Computed values

wurtzite aluminium nitride, complex of Si on the Al site and a vacancy on the N sublattice, charge -3, spin 1/2, about Cs symmetry, nucleus: Al with 4 N at 1.81 to 1.93 Å, 3.24 Å from the atom with the most spin, mean of 2 alike by PBEsol on HSE06 geometries → e²qQ/h of ²⁷Al -9.02 MHz, N↑ − N↓ in the atom's Voronoi cell 0.000 electrons